DFT results

formula; symmetry; method; density of states within about 0.4 eV of the Fermi energy [states/eV per atom]
Ni2GeSi; Pmm2, #25; PBEsol; 0.290